Computed values

CH3CH2I(ads) → C2H5(ads) + I(ads) on MeCp-covered Ru(0001) (1.9 MeCp/nm²), periodic surface cell of 1.59 square nanometres
functional: r2SCAN+rVV10//rev-vdW-DF2
remark: the same calculation in rev-vdW-DF2 missed its lab check on clean surfaces' barriers; further bonds break past the saddle
ETS − EIS, with the adsorbed reactant as initial state: 0.13 eV
reverse barrier referenced to the products adsorbed separately: 2.02 eV